Calculated properties

| formula | space group | system | functional | remark | result |
|---|---|---|---|---|---|
| Ag7Au5 | Pmm2 | V(Ag)^0 (site 2 of 5), 36-atom cell, Ag-rich growth conditions | r2SCAN+SOC | doubtful: it includes the strain energy of another functional's geometry | E_form 1.0 eV |
| IrO3 | R-3c | V(O)^0, 32-atom supercell | LDA | - | near-Fermi-level density of states (DOS, window half-width ≈ 0.4 eV) 0.589 states/eV per atom |
| Al3C3Hf4Ta2 | C2/c | V(Hf)^0 (site 1 of 2), 24-atom supercell | HSE06 | - | near-Fermi-level density of states (DOS, window half-width ≈ 0.4 eV) 0.329 states/eV per atom |
| GeSi13 | P1 | V(Si)^0 (site 3 of 7), 42-atom cell, Ge-rich growth conditions | PBEsol | - | E_form 3.3 eV |
| L12 NbRh3 | - | (3 1 1) face, 7.0 Å thick | r2SCAN | - | workfunction 4.3 eV |
| FeSn2Zr6 | P-62m | - | LDA | - | near-Fermi-level density of states (DOS, window half-width ≈ 0.4 eV) 1.064 states/eV per atom |
| Co2Ni3Pt4 | C2/m | - | PBEsol+DMFT | - | calculated energy gap 0.0 eV |
| Al3MgSr | I-4m2 | Mg(i)^0, pure-element reservoirs, 45-atom supercell | SCAN | doubtful: it includes the strain energy of another functional's geometry | E_form 2.0 eV |
| AlIn2Se3 | P1 | free-standing 2D crystal, 2 ML | rev-vdW-DF2 | - | electron affinity 4.5 eV |
| ZrAu | P4/nmm | (101) surface, 12.2 Å film | HSE06 | - | calculated energy gap 0.0 eV |
| C3SiTa2W2 | C2/m | - | HSE06 | - | calculated energy gap 0.0 eV |
| GaOY3 | Cmcm | Cd(Ga), 1 out of 6 | r2SCAN | - | lattice constant a 3.683 Å; b 12.32 Å; c lattice constant 9.422 Å; doped-site bond distance d_avg, averaged over the 8 nearest neighbours 3.121 Å; volumetric strain based on volume per atom 0.971 % |
| Au5In2Sb2 | P-3m1 | - | PBEsol | - | min. optical phonon freq. at Γ (imag. as negative) 38.12 cm-1 |
| Heusler Co2MnSn | - | Fe(Co), 1 out of 16 | LDA | doubtful: the average over energy may be far from the value at the Fermi level itself, and can even change the other way | spin polarization ratio near the Fermi energy 32.53 % |
| C5Hf2Ta4 | C2/m | N(C) (next to 6 Hf), 1 out of 15 | HSE06 | - | substitutional energy -1.5 eV |
| SnTa | P2_13 | (0 0 1) face, 5.4 Å thick | r2SCAN | - | mean distance to the closest neighbouring atom 2.702 Å; vertical distance between the film's topmost and bottommost nuclei 4.069 Å; minimum nearest-neighbour distance 2.609 Å |